| Compound | System | Method | Remark | E_mix (reference: NbMoSe4 and TaMoSe4 sheets of the same type) [meV per atom] |
|---|---|---|---|---|
| TaNbMo2Se8 | 2D form | PBEsol | doubtful: it includes the strain energy of another functional's geometry | -0.534 |